First-principles data

infinite-layer NiLaO₂ by DFT (r2SCAN) -> Ni–O nearest-neighbor distance 1.98 angstrom, La–O nearest-neighbor distance 2.59 angstrom
monoclinic ZnCu₂SiS₄ (Pc), electrons as charge carriers by r2SCAN + spin-orbit coupling -> maximum power factor divided by relaxation time at 300 K with a Seebeck coefficient magnitude of at least 100 μV/K 2.3 ×10¹⁰ W/(m K² s)
Rb3SbS3 (P213) by r2SCAN and r2SCAN+rVV10 -> low-frequency dielectric constant 8
cubic RhBiSe (P2₁3) by HSE06 + spin-orbit coupling -> Seebeck coefficient at zero doping and T = 300 K 530 μV/K, Seebeck coefficient at zero doping and T = 600 K 228 μV/K, Seebeck coefficient at zero doping and T = 900 K 124 μV/K